Simulation summary

Compound  Case  Method  Remark  Transition level above valence band of bixbyite In2O3 (+4/+3) [eV]
W substituting for In, with extra H, close to the interface of amorphous Al2O3 with bixbyite-type In2O3(001)  6.6 Å inside the bixbyite In2O3 layer, measured from interface 1  r2SCAN meta-GGA  one site in one model; one charge is only metastable; the passivant doesn't stay bonded at the defect; an unsure charge correction; the same calculation in HSE06 missed its lab check  1.84